NaTeCl6 in C2/m | r2SCAN+rVV10 shifted to the HSE06 gap | static refractive index n(0): 2.20 | ε_∞: 4.87 | index of refraction n for 589 nm light: 1.95 | zero-frequency electronic birefringence Δn(0): 0.343 | 589 nm birefringence: 0.294 | threshold energy for direct absorption of 1 per micrometer: 0.97 eV
Ba3AgIn in Cmcm | r2SCAN+rVV10 | electric field gradient V_zz at Ag: 1.62 ×10²¹ V/m² | Ag quadrupolar asymmetry parameter η_Q: 0.62 | electric field gradient V_zz at In: 3.86 ×10²¹ V/m² | In quadrupolar asymmetry parameter η_Q: 0.28 | In NQCC (absolute value): 72.1 MHz | highest ν_NQR(In): 11.9 MHz
RbCuMnTe2 in I-4m2 | r2SCAN+rVV10 | Rb RMS displacement per axis at 298 K: 0.151 Å | Cu RMS displacement per axis at 298 K: 0.155 Å | Mn RMS displacement per axis at 298 K: 0.125 Å | Te RMS displacement per axis at 298 K: 0.120 Å
NaLi2HgF8 in P2/m | DFT (r2SCAN) | nearest-neighbour spacing d(F–F): 1.94 Å | closest Li–F contact distance: 1.98 Å | closest Hg–F contact distance: 2.08 Å | closest Na–F contact distance: 2.25 Å